Computed values

## monoclinic NiCu4Ag2In2 (#12)
GGA-PBEsol results
formation energy from the elements: 0.03 eV/atom

## orthorhombic FeMn2PtNi4 (#47)
r2SCAN+rVV10 results
remark: not the ground state
magnetic moment per atom: 1.71 μB/atom

## trigonal Nb2ZrSe4Te2 (#164)
r2SCAN+D3(BJ) results
formation energy from the elements: -0.99 eV/atom

## tetragonal Ge (germanium) (#96), +1% (001) biaxial strain, out-of-plane dimension fixed
GFN1-xTB (tight binding) results
calculated smallest direct gap: 0.472 eV

## Cd3Zn3S4Se2 (C2/m), on the lattice of Cd3Sn3S4Se2
N12-SX results
calculated Eg: 1.16 eV

## cubic Nb (niobium) (#229), biaxially strained by -0.8% in the (110) plane
HISS+SOC results
N(E) within ~0.2 eV of EF: 1.201 states/eV per atom
average Fermi velocity: 6.785 10⁵ m/s
strain energy per atom: 1.710 meV per atom
avg. in-plane stress (+ = tension): -1.363 GPa

## monoclinic BaSr3Ce2O6 (#5)
PBEsol+SOC results
N(E) within ~0.4 eV of EF: 1.112 states/eV per atom
largest single-site spin moment (m_max): 0.794 Bohr magnetons
largest magnitude of the atomic orbital moment μL: 0.514 Bohr magnetons

## monoclinic CoMnNi4 (#6), at the lattice parameters of CoPtNi4
GGA-PBEsol results
magnetic moment per atom: 1.23 μB/atom

## tetragonal Y4Hf3 (#139)
r²SCAN results
remark: doubtful: the average over energy may be far from the value at the Fermi level itself, and can even change the other way
N(E) within ~0.2 eV of EF: 1.463 states/eV per atom

## tetragonal FePdMg2N (#123)
MACE-MPA-0 (machine-learned potential) results
incompressibility: 97 GPa

## hexagonal Hf6CdBi2 (#189)
r²SCAN results
N(E) within ~0.2 eV of EF: 0.509 states/eV per atom

## tetragonal Ca2MgPt4Ge3 (#115), biaxially strained by -1% in the (110) plane
PET-OMat-S (machine-learned potential) results
volume per atom: 19.3 A^3/atom

## LaPtPO (P4/nmm)
MACE-MPA-0 (machine-learned potential) results
remark: doubtful: it relaxed to a cell whose proportions differ from the given one's by over 8%
lowest optical phonon frequency at Γ (imaginary shown as negative): 43.09 cm⁻¹

## VW4Ge3 (I4/mcm), -0.75% biaxial strain in the (001) plane
PBEsol+DMFT results
maximum dynamically screened moment of a d shell in the paramagnetic state: 0.159 Bohr magnetons
max. d-shell μ_inst: 1.848 Bohr magnetons
quasiparticle mass enhancement factor m*/mb: 1.074

## monoclinic BaSrSn2Se4 (#10)
TASK results
electron band mass: 0.29 mₑ

## tetragonal RbSbV2O6 (#121), 6 GPa
GGA-PBEsol results
N(E) within ~0.2 eV of EF: 0.404 states/eV per atom
DOS spin polarization near EF: -2.42 %
largest single-site spin moment (m_max): 0.160 Bohr magnetons

## hexagonal ZrPdSi (#189)
GGA-PBEsol results
volume per atom: 16.1 A^3/atom

## orthorhombic FeGaIn (#47)
MACE-MPA-0 (machine-learned potential) results
formation energy from the elements: -0.02 eV/atom

## tetragonal CsKCa2Bi2 (#99)
MVS results
remark: doubtful
harmonic mean of the directional hole effective masses: 2.581 mₑ

## ZrTa2Fe3 (P4/mmm), +2.4% biaxial strain in the (001) plane, other dimensions held
GGA-PBEsol results
average nearest-neighbor distance: 2.656 angstrom
shortest Fe–X distance (X in the first shell): 2.614 angstrom
maximum first-shell bond length around iron: 3.115 angstrom

## rhombohedral LiCa2AgCl6 (#146)
PET-MAD-S 1.6 (machine-learned potential) results
lowest optical phonon frequency at Γ (imaginary shown as negative): 56.11 cm⁻¹

## tetragonal ordered Ta2Se0.25S0.75 (#107), 6 GPa
r2SCAN+D3(BJ) results
dilatation ΔV/V: -5.120 %

## C3H9ClSi (P21/m)
rVV10 results
electron band mass: 0.53 mₑ

## tetragonal Ba2CoAuN (#123), biaxially strained by -1% in the (001) plane
vdW-DF-cx results
N(E) within ~0.2 eV of EF: 0.464 states/eV per atom